- Ti4MoGe3 in I4/mcm: r²SCAN mean Bader basin volume (Ti) 11.3 Å³, mean Bader basin volume (Mo) 17.2 Å³, mean Bader basin volume (Ge) 20.9 Å³